Calculated properties

BaSr3C8 [C2] / DFT-r2SCAN / mean distance from Ba to its 8 nearest neighbours 3.008 Å / mean distance from Sr to its 8 nearest neighbours 2.881 Å